DFT results

[ωB97X-D3(BJ)] gaseous CrO2Br2, name: dibromodioxochromium: zero-point energy = 0.264 eV, lowest harmonic wavenumber = 96 cm-1, highest harmonic wavenumber = 1165 cm-1